Computed values

crystal, space group, functional, result
As3 Au3 La2, "P6₃/mcm, hexagonal", r2SCAN+rVV10, states at Fermi level with spin-orbit coupling 0.05 per eV per atom
Ir1 Ru1 Y2, "P4/mmm, tetragonal", r2SCAN meta-GGA, states at Fermi level with spin-orbit coupling 0.44 per eV per atom; cohesive energy with spin-orbit coupling 5.76 eV/atom
Ca2 In6 Sn1, "P-3m1, trigonal", r2SCAN meta-GGA, states at Fermi level with spin-orbit coupling 0.39 per eV per atom
Ag5 Mg6 Sn1, "Immm, orthorhombic", r2SCAN meta-GGA, states at Fermi level with spin-orbit coupling 0.26 per eV per atom
Co1 Si2 Th2, "C2/m, monoclinic", r2SCAN meta-GGA, states at Fermi level with spin-orbit coupling 0.74 per eV per atom
Ag1 Au2 Sr1 Zn1, "I-4m2, tetragonal", r2SCAN meta-GGA, states at Fermi level with spin-orbit coupling 0.38 per eV per atom
UGe₂ (uranium digermanide), "Cmmm, orthorhombic", r2SCAN meta-GGA, states at Fermi level with spin-orbit coupling 0.63 per eV per atom
Ta4Ru5Sn, P4/mmm, r2SCAN meta-GGA, states at Fermi level with spin-orbit coupling 0.79 per eV per atom
N1 Si3 Ta5, "P6₃/mcm, hexagonal", r2SCAN meta-GGA, states at Fermi level with spin-orbit coupling 0.33 per eV per atom; cohesive energy with spin-orbit coupling 7.00 eV/atom
SrPd2Sn2, P4/nmm, r2SCAN meta-GGA, states at Fermi level with spin-orbit coupling 0.47 per eV per atom
TaNiSe3, Ama2, r2SCAN+rVV10, states at Fermi level with spin-orbit coupling 0.49 per eV per atom
Ce1 Pd2 Sn4 Sr1, "Amm2, orthorhombic", r2SCAN meta-GGA, states at Fermi level with spin-orbit coupling 0.38 per eV per atom
Hf1 In1 Pd14, "P4/mmm, tetragonal", r2SCAN meta-GGA, states at Fermi level with spin-orbit coupling 0.83 per eV per atom
Au1 Pd4 S1, "C2/c, monoclinic", r2SCAN meta-GGA, states at Fermi level with spin-orbit coupling 0.53 per eV per atom
Pt6 Rh1 W2, "C2/m, monoclinic", r2SCAN meta-GGA, states at Fermi level with spin-orbit coupling 0.81 per eV per atom; cohesive energy with spin-orbit coupling 5.89 eV/atom
Hf6 Mn1 Zn5, "Immm, orthorhombic", r2SCAN meta-GGA, states at Fermi level with spin-orbit coupling 0.40 per eV per atom; cohesive energy with spin-orbit coupling 4.11 eV/atom
Al4 Au3 La2 Zn1, "P-4m2, tetragonal", r2SCAN meta-GGA, states at Fermi level with spin-orbit coupling 0.45 per eV per atom
O1 Pt2 Sc6, "P2₁/c, monoclinic", r2SCAN meta-GGA, states at Fermi level with spin-orbit coupling 0.31 per eV per atom; cohesive energy with spin-orbit coupling 5.52 eV/atom
Cu2 I6 Np1, "C2/m, monoclinic", r2SCAN+rVV10, states at Fermi level with spin-orbit coupling 0.67 per eV per atom
FrNp2F8, C2/m, r2SCAN meta-GGA, states at Fermi level with spin-orbit coupling 0.81 per eV per atom
MgSn3, P63/mmc, r2SCAN meta-GGA, states at Fermi level with spin-orbit coupling 0.49 per eV per atom
As1 O4 Pt1, "I4₁md, tetragonal", r2SCAN meta-GGA, states at Fermi level with spin-orbit coupling 0.26 per eV per atom
Ag2 Au3 Pd3, "Immm, orthorhombic", r2SCAN meta-GGA, states at Fermi level with spin-orbit coupling 0.23 per eV per atom
Ge1 Pd5 Sn1, "P4/mmm, tetragonal", r2SCAN meta-GGA, states at Fermi level with spin-orbit coupling 0.16 per eV per atom